Simulation summary

Crystal, Symmetry, Theory, Formation energy [eV per atom]
orthorhombic barium monogermanide, #63, r2SCAN+rVV10, -0.74